| formula | space group | method | remark | formation energy referenced to the P-43m phases of Be3HgTe4 and Mg3HgTe4 [meV atom⁻¹] |
|---|---|---|---|---|
| tetragonal HgBe2MgTe4 | P-42m | HSE06 hybrid DFT | doubtful: the cell and its end members may not have kept one structure | 17.96 |